Simulation summary

crystal; space group; system; functional; result
Ca2LaCP; P4mm; at 2 GPa; PBEsol; D(E) averaged from about 0.2 eV below to about 0.2 eV above E_F 0.141 states/eV per atom
spinel Mg₂SiO₄; -; (001) in-plane biaxial strain of -2%; PBE; electron effective mass 0.39 m_0